Computed values

At the HSE06 hybrid DFT level, lithium hafnium nitride (LiHf2N3) (space group Cmcm) shows a phonon thermal conductivity in the direction of highest conductivity at 300 K from HSE06 Boltzmann transport calculations of 24.62 W m-1 K-1 and an increase in lattice thermal conductivity on isotopic purification at 300 K (HSE06) of 0.69 %.

According to r2SCAN meta-GGA, niobium rhenium silicide (NbReSi) (space group P-62m) has a shear modulus of 133 GPa and an elastic modulus of 341 GPa.